Calculated properties

| Crystal | Symmetry | Case | Theory | Remark | Result |
|---|---|---|---|---|---|
| PbSb2O6-type SrSb2O6 | P-31m | holes | r²SCAN + SOC | The holes are so heavy that they may hop rather than move in bands, which the calculation assumes | Seebeck coefficient (1e+18 cm⁻³ doping, 300 K) 769 uV/K; Seebeck coefficient (1e+19 cm⁻³ doping, 300 K) 571 uV/K; Seebeck coefficient (1e+20 cm⁻³ doping, 300 K) 373 uV/K; Seebeck coefficient (1e+21 cm⁻³ doping, 300 K) 184 uV/K |
| ScTaO4 | C2/c, no. 15 | electron carriers | r²SCAN + SOC | - | Seebeck coefficient (1e+18 cm⁻³ doping, 300 K) -613 uV/K; Seebeck coefficient (1e+19 cm⁻³ doping, 300 K) -415 uV/K; Seebeck coefficient (1e+20 cm⁻³ doping, 300 K) -224 uV/K; Seebeck coefficient (1e+21 cm⁻³ doping, 300 K) -93 uV/K |
| Sr3GeO5 | P4/ncc, no. 130 | hole-type charge carriers | r²SCAN + SOC | - | Seebeck coefficient (1e+18 cm⁻³ doping, 300 K) 809 uV/K; Seebeck coefficient (1e+19 cm⁻³ doping, 300 K) 611 uV/K; Seebeck coefficient (1e+20 cm⁻³ doping, 300 K) 412 uV/K; Seebeck coefficient (1e+21 cm⁻³ doping, 300 K) 213 uV/K |
| KAlP4O12 | C2/m | electrons | HSE06 + SOC | - | Seebeck coefficient (1e+18 cm⁻³ doping, 300 K) -416 uV/K; Seebeck coefficient (1e+19 cm⁻³ doping, 300 K) -224 uV/K; Seebeck coefficient (1e+20 cm⁻³ doping, 300 K) -75 uV/K |